First-principles data

Ga6P2As3Sb (010) (Cm), 17.9 Å thick
functional: MACE-MPA-0 (machine-learned potential)
surface energy σ: 0.53 J/m2